Simulation summary

Mg2O8Ti3 [C2/m] by r2SCANh → computed E_gap 3.85 eV
PbHfN2 [R-3m] by r2SCAN+rVV10 → computed E_gap 0.06 eV
S3SbSc [Pnma] by r2SCANh → computed E_gap 2.24 eV
BaO6PbTi2 [R3m] by r2SCANh → computed E_gap 3.59 eV